1. F on O's site in amorphous In2O3, at an O site originally bonded to In at 2.04 Å, In at 2.05 Å, In at 2.10 Å, Fermi level at the conduction band minimum, against ½F2 and ½O2: r2SCAN (remark: a learned potential made the glass; not checked against measurements; one site in one model; may include the glass's own relaxation; in a larger cell the conduction band may take its electrons; the ion has left its site, so it's more like an interstitial near a neutral vacancy) formation energy (charge -1) -0.03 eV